Calculated properties

1. rhombohedral SnSiC2 (No. 160): DFT (PBEsol) V/N 13.1 Å^3/atom